| Crystal | Space group | Case | Theory | Remark | Calculated band-gap energy [eV] |
|---|---|---|---|---|---|
| MgReF6 | R-3 | - | DFT-HSE06 | - | 4.13 |
| AlTe | R3m | - | DFT-HSE06 | - | 1.71 |
| Mg5Ga2O8 | P-3m1 | without spin polarization | DFT-r2SCAN | - | 4.36 |
| RbLi3TiS4 | R3m | - | HSEsol | - | 3.93 |
| BaTa2Se2S2 | Pmm2 | - | HSE06 with spin-orbit coupling | - | 0.69 |
| LaSmSiO5 | P21/c | - | r2SCAN+rVV10 | 4f levels left out | 5.23 |
| TiW2O7 | P-1 | - | HSE06+D3 | - | 0.24 |
| ZnGe2(NH3)2(CH3)2S4 | I212121 | start: r²SCAN | GW (G₀W₀@r2SCAN) | - | 5.52 |
| Nb5Tc3O23 | R3 | - | DFT-r2SCAN | - | 1.73 |
| K2Ba2OTe2 | I4/mmm | - | DFT-r2SCAN | - | 2.79 |
| ThCoSn | P-62m | - | DFT-PBEsol | - | 0.00 |
| Li2VO2 | P-3m1 | - | r2SCAN+U | - | 2.91 |